Simulation summary

Crystal & Space group & Functional & Remark & Result \\
\hline
Co1 Mo1 Si4 & No. 166 & r²SCAN & - & density 5.258 g/cm³; mean distance to the nearest neighbour 2.329 Å; lattice constant a 3.635 Å; lattice constant c 44.25 Å; mean distance from the Mo site to its 8 nearest neighbours 2.608 Å \\
Fe1 Mn1 Sn2 & No. 123 & GGA-PBEsol & not the ground state & density 9.160 g/cm³; mean distance to the nearest neighbour 2.737 Å; lattice constant a 4.478 Å; lattice constant c 3.148 Å; mean distance from the Sn site to its 8 nearest neighbours 2.737 Å \\
Ba1 Co2 Si1 & No. 194 & GGA-PBEsol & doubtful & density 6.049 g/cm³; lattice constant c 11.06 Å \\
Co3 Cu1 Ni2 & No. 38 & GGA-PBEsol & - & density 9.384 g/cm³; mean distance to the nearest neighbour 2.442 Å; lattice constant a 4.013 Å; lattice constant b 2.462 Å; lattice constant c 12.81 Å; mean distance from the Cu site to its 12 nearest neighbours 2.468 Å \\
In3 Ir3 Nb1 Ta2 & No. 38 & r²SCAN & - & density 14.74 g/cm³; mean distance to the nearest neighbour 2.771 Å; lattice constant a 2.985 Å; lattice constant b 13.40 Å; lattice constant c 7.748 Å; mean distance from the In site to its 12 nearest neighbours 2.915 Å \\
Ba2 Bi2 Pb1 & No. 72 & r²SCAN & - & density 6.862 g/cm³; mean distance to the nearest neighbour 3.354 Å; lattice constant a 7.747 Å; lattice constant b 14.90 Å; lattice constant c 7.548 Å; mean distance from the Pb site to its 4 nearest neighbours 3.220 Å \\
Co1 Mn1 V6 & No. 200 & r²SCAN & - & density 7.013 g/cm³; mean distance to the nearest neighbour 2.377 Å; lattice constant a 4.631 Å; mean distance from the Mn site to its 12 nearest neighbours 2.587 Å \\
Al3 Mo5 & No. 44 & r²SCAN & - & density 7.628 g/cm³; mean distance to the nearest neighbour 2.644 Å; lattice constant a 3.341 Å; lattice constant b 4.299 Å; lattice constant c 17.00 Å; mean distance from the Al site to its 14 nearest neighbours 2.887 Å \\